Computed values

RPBE on r²SCAN geometries run on Re (P63/mmc), Al migration by the vacancy mechanism, on Re's site, paired with a vacancy of Re (remark: not checked against measurements) finished: activation energy for migration in three dimensions = 1.64 eV, E_saddle,max (solute hops) − E_min (solute–vacancy pair) = 1.08 eV, solute–vacancy binding enthalpy at 0 K (positive when the pair is bound) = 0.18 eV
optB86b-vdW on r²SCAN geometries run on Al1 Ni1 (No. 221), magnesium diffusion by exchange with a vacancy, replacing aluminum, with an aluminum-site vacancy as its partner (remark: not checked against measurements; an upper bound; activation energies built on it missed their lab check) finished: activation energy for migration in three dimensions = 1.87 eV, E_saddle,max (solute hops) − E_min (solute–vacancy pair) = 1.52 eV
HSE06 run on Hf1 O4 Zr1 (No. 7), manganese diffusing interstitially, an ordered alloy, path: the lowest for long-range travel along one line, charge 0 (remark: a change of spin could lower the barrier; not checked against measurements) finished: barrier height for migration = 2.48 eV
r2SCAN run on surface Si vacancy on Si-terminated PdSi(011) (MnP structure), unreconstructed surface, lowest-energy termination (remark: this method missed its lab check on pure metals' adatoms; this ideal face wouldn't be stable in equilibrium) finished: migration energy perpendicular to [100] = 1.24 eV, diffusion activation energy Q = E_f + Em across [100], stoichiometric crystal at 300 °C = 1.52 eV
RPBE on r²SCAN geometries run on N1 Ti2 (No. 136), nickel diffusion by exchange with a vacancy, replacing titanium, with a titanium-site vacancy as its partner (remark: not checked against measurements; activation energies built on it missed their lab check) finished: activation energy for migration in three dimensions = 2.20 eV, E_saddle,max (solute hops) − E_min (solute–vacancy pair) = 1.21 eV
r2SCAN run on monoclinic HfO2 (P21/c), He migration by the interstitial mechanism, path: the lowest for long-range travel within one plane, charge 0 (remark: not checked against measurements) finished: barrier height for migration = 1.74 eV, activation volume for migration (positive when the barrier increases with pressure) = 4.8 Å³, slope of migration energy vs. tensile biaxial strain in the (001) plane = -96 meV/%, slope of the hopping barrier versus tensile strain for uniaxial loading along [100] = -51 meV/%
RPBE on r²SCAN geometries run on B2 Ti1 (No. 191), ruthenium diffusion by exchange with a vacancy, replacing titanium, with a titanium-site vacancy as its partner (remark: not checked against measurements; activation energies built on it missed their lab check) finished: in-plane migration barrier, (001) plane = 5.48 eV, Em (3D), upper bound = 8.53 eV, E_saddle,max (solute hops) − E_min (solute–vacancy pair) = 5.15 eV